Within HSE06, a neutral nitrogen monovacancy (next to 2 Cr, 1 Hf and 3 Zr) in Cr₂HfN₅Zr₂ (C2/m, no. 12) (periodic cell with 30 atoms) is found to have a density of states within about 0.4 eV of the Fermi energy of 0.198 states/eV per atom, a spin polarization near EF of -0.24 %, a total spin moment ms of the cell of 17.7 μB and a maximum spin magnetic moment on a single atom of 2.962 μB.

Within LDA, the (100) surface of CaAuCuGe2 (I-4m2) (10.6 Å film) is found to have a workfunction of 4.14 eV.

Within r2SCAN+SOC, the CdMgSSe (110) surface (P4/mmm, no. 123) (13.6-Å-thick slab) is found to have an electron affinity (EA) of 4.66 eV.

Substitutional titanium on the silicon site in tantalum disilicide (P3₁12, no. 151) (substituted fraction x = 1/18) was studied in HSE06, where its substitutional energy equals 0.92 eV.

Substitutional oxygen on the chlorine site (4-fold site) in potassium cadmium trichloride (Imma, no. 74) (substituted fraction x = 1/18) was studied in HSE06, where its substitutional energy equals 2.14 eV.

The (100) surface of CoPt2 (I4/mmm) (6.7 Å film) was studied in HSE06 (remark: doubtful: it includes the strain energy of another functional's geometry), where its surface formation energy equals 1.98 J m⁻².

the CoNiRu₂ (112̄0) surface (P6̄m2, no. 187) (3.9-Å-thick slab) was studied in PBEsol+DMFT, where its largest lasting magnetic moment of any d shell in the paramagnetic regime equals 1.219 μB, its instantaneous d-shell moment (maximum over sites) equals 1.778 μB and its mass enhancement m*/m equals 2.220.

Within N12, a 2D sheet of ClHSc (R3̄m, no. 166) (number of layers: 1) is found to have a workfunction of 3.82 eV.

Within SevenNet-0 (machine-learned potential), HfPdZn₂ (F4̄3m, no. 216) is found to have an elastic modulus C11 of 117.8 GPa, an elastic modulus C12 of 129.2 GPa and an elastic modulus C44 of -7.59 GPa.

Within GGA-PBEsol, neutral nitrogen in an interstitial position in CuIn₄Pd (I422, no. 97) (periodic cell with 24 atoms) (remark: doubtful) is found to have a density of states within about 0.4 eV of the Fermi energy of 0.338 states/eV per atom.

A neutral native selenium interstitial in Hf₂Se₆Sn (C2/m, no. 12) (27-atom host supercell, chemical potentials taken from the elemental phases) was studied in HSE06+D3(BJ) (remark: doubtful: it includes the strain energy of another functional's geometry), where its ΔEf equals 1.58 eV.

Substitutional sulfur on the arsenic site (next to 1 Al and 3 Ga) in Al₅As₃GaSb₃ (P3m1, no. 156) (substituted fraction x = 1/12) was studied in HSE06, where its substitutional energy equals 0.40 eV.

Within GGA-PBEsol, V3W3Cr2 (Immm) is found to have a mean atomic volume of 13.5 Å3/atom.

the BaBiF₂Sr (100) surface (I4mm, no. 107) (8.2-Å-thick slab) was studied in HSE06, where its calculated Eg equals 0.00 eV.

Within r²SCAN, Sc₈Ta (I4/mmm, no. 139) is found to have a density of states within about 0.4 eV of the Fermi energy of 1.406 states/eV per atom.

Substitutional nitrogen on the oxygen site (site 4 of 4) in MgO₄Ti₂ (R3m, no. 160) (substituted fraction x = 1/16) was studied in r2SCAN+D3(BJ), where its density of states within about 0.4 eV of the Fermi energy equals 0.426 states/eV per atom.